DFT results

anisotropic Eliashberg theory in r²SCAN gives D022 TaPt3 (space group I4/mmm) an anisotropic Eliashberg T_c (r2SCAN) of 0.0 K.

rev-vdW-DF2 gives ZrAsSe (space group Immm, No. 71) a crystal density of 6.65 g cm⁻³, a ΔE vs. competing phases of -40 meV per atom and a Fermi-level density of states of 0.13 per eV per atom.

DFT (PBEsol) predicts that LiMgAlF6 (space group P312) (temperature: 300) has a PBEsol phonon thermal conductivity in the c direction at 300 K from the Boltzmann transport equation of 6.78 W/(m·K).

r²SCAN+rVV10 predicts that GaAl₃Sb₄ (space group I4̄2m, No. 121) (temperature: 300) has a lattice thermal conductivity κ_L in the c direction at 300 K from the phonon BTE with the r2SCAN functional of 39.38 W/(m·K).

a model fitted to full electron-phonon transport (PBEsol, on bands fitted to HSE06's) predicts that CaGa2O4 (space group Fd-3m) (carriers: electrons) has an optimal orientation-averaged n-type S²σ from a model fitted to full e-ph matrix elements of 4.4 μW/(cm K²).

r²SCAN+U gives iron sesquioxide (Fe₂O₃) (space group Cmc2₁, No. 36) a maximum atomic magnetic moment μ_max of 3.63 μ_B, a magnetization of 0.00 T and an energetic preference for ferromagnetism over the lowest-lying alternative ordering of -334 meV per magnetic atom. In the lab, Fe2O3 (hematite, R-3c) shows an ordered moment of 4.9 μB (for Fe, bulk). In the lab, Fe2O3 (γ (maghemite)) shows a saturation magnetisation of 0.503 T (0 K).

r2SCAN meta-GGA predicts that the (101) surface of CaLa2CeN4 (space group C2/m) has a VBM depth below vacuum of 3.0 eV.

r2SCAN meta-GGA gives Na2InBO4 (space group I-4) a G of 33.1 GPa and a Young modulus of 88.3 GPa.

r2SCAN meta-GGA gives wurtzite silver(I) iodide a total (electronic + ionic) dielectric constant of 6. In the lab, it shows a static permittivity of 7 (β, wurtzite).

r2SCAN meta-GGA gives Zr₃GaB (space group Pm3̄m, No. 221) a formation energy of -0.4 eV/atom.

r²SCAN+D4 predicts that germanium ditelluride (GeTe₂) (space group P3̄m1, No. 164) has a B_0 of 58 GPa.

r2SCAN meta-GGA gives YScPo2 (space group P-3m1) a formation energy of -1.1 eV/atom.

r2SCAN meta-GGA gives MnGeO₄ (space group Pmmm, No. 47) a Λ at κ_cum/κ_L = 0.5 (r2SCAN phonon BTE, 300 K) of 69.0 nm and a Γ_4ph/Γ_total of heat-carrying phonons at 300 K (r2SCAN, BTE) of 2.9 %.

r²SCAN+U predicts that Fe4O3F5 (space group Cmcm) (remark: without scattering by spins) has a κ_ph,a (300 K, r2SCAN+U BTE) of 5.86 W/(m·K), a lattice contribution to the thermal conductivity along b at 300 K (Peierls–Boltzmann equation, r2SCAN with a Hubbard U correction) of 8.26 W/(m·K), a lattice thermal conductivity along the c axis at 300 K (BTE, r2SCAN+U) of 6.52 W/(m·K), a phonon thermal conductivity κ_ph in the direction where it is highest, from the Boltzmann equation with r2SCAN+U at 300 K of 8.26 W/(m·K) and an average lattice thermal conductivity of the isotopically pure crystal at 300 K (BTE, r2SCAN+U) of 6.89 W/(m·K).

DD-RSH-CAM with spin-orbit coupling gives gallium vanadate (GaVO₄) (space group C222₁, No. 20) a theoretical energy band gap of 7.4 eV.

r²SCAN+rVV10 gives Pr3Ge2Br (space group P-3m1) a crystal density of 6.10 g cm⁻³, a ΔE vs. competing phases of 39 meV per atom and a Fermi-level density of states of 0.16 per eV per atom.